Simulation summary

orthorhombic tin tungstate, (100) facet, terminated by 2 O, with 2 O and W beneath, from the bulk band edges | DFT (r2SCAN) | electron affinity 4.39 eV
kesterite ZnAg2GeS4 (I-4), (110) facet, terminated by a half-occupied layer of AgZn, with S beneath, from the bulk band edges | DFT (r2SCAN) | electron affinity 4.47 eV
GeSeS (P21/c), (100) facet, SeS-terminated, with Ge beneath, from the bulk band edges | hybrid DFT (HSE06) | electron affinity 3.91 eV
V2Ti3O9 (C2/c), (20-1) facet, O-terminated, with Ti, O, O, O, Ti, O, V2O, O, Ti, O, O, O, Ti, O, O and O beneath, from the bulk band edges | r2SCAN+U | electron affinity 4.39 eV